Simulation summary

Q: What does MACE-MPA-0 (machine-learned potential) give for In4PAs2Sb (Pmm2)?
A: The VRH shear modulus G is 20.26 GPa, the E_VRH is 53.70 GPa, the isotropic Poisson ratio (VRH) is 0.325, the calculated Vickers hardness (empirical relation) is 3.059 GPa, the polycrystalline longitudinal sound velocity is 3.880 km/s and the transverse elastic wave velocity in the polycrystal is 1.974 km/s.

Task: estimate the SevenNet-0 (machine-learned potential) result for Zr3Cu4Ga2 (#189).
Answer: VRH shear modulus G 34.75 GPa, E_VRH 95.70 GPa, elastic constant C11 161.3 GPa, elastic constant C12 109.3 GPa, elastic constant C13 115.8 GPa and elastic constant C33 163.7 GPa

Q: What does MACE-MPA-0 (machine-learned potential) give for CdZn3Se2Te2 (#6)?
A: The VRH shear modulus G is 19.45 GPa, the E_VRH is 50.95 GPa, the isotropic Poisson ratio (VRH) is 0.310, the polycrystalline longitudinal sound velocity is 3.643 km/s, the transverse elastic wave velocity in the polycrystal is 1.911 km/s and the Debye temperature from elastic constants is 209.2 K.

Q: What does DFT (r2SCAN) give for LiCdF3 (#221)?
A: The VRH shear modulus G is 51.60 GPa, the E_VRH is 133.5 GPa, the elastic constant C11 is 201.6 GPa, the elastic constant C12 is 60.60 GPa and the elastic constant C44 is 41.79 GPa.